Calculated properties

Calculations on Mn3Al2Si4 [C222, No. 21] with r2SCAN yield a formation energy of -0.2 eV atom⁻¹.
Calculations on MnIn2Ga8HfF36 [C2] with r2SCAN yield a formation energy of -3.0 eV atom⁻¹.
With r2SCAN, we obtain for BeS [P21] a formation energy of -1.1 eV atom⁻¹. As measured, BeS (zincblende, F-43m) has a formation enthalpy of -56 kcal/mol (298.15 K, solution calorimetry).
With r2SCAN, we obtain for Fe2SiB2 [P4/mbm] a formation energy of -0.1 eV atom⁻¹.
Calculations on Sr2Bi3O6 [Imm2] with HSE06 yield a formation energy of -1.8 eV atom⁻¹.
With r2SCAN, we obtain for Mg2PtGa [Fm-3m, No. 225] a formation energy of -0.5 eV atom⁻¹.
With r2SCAN, we obtain for Mn2Ni3Ga [C2/m, No. 12] a formation energy of -0.3 eV atom⁻¹.
With r2SCAN, we obtain for SnSiO4 [I4_1md, No. 109] a formation energy of -2.2 eV atom⁻¹.